Computed values

## Hf<sub>4</sub>Pd<sub>2</sub>AgAu<sub>5</sub> (I4mm), 50% unlike-species pairs, I4mm ordering
vdW-DF results
remark: doubtful: it includes the strain energy of another functional's geometry
energy difference ΔE with respect to the I4mm arrangement having 40% dissimilar-atom pairs: -2.487 meV per atom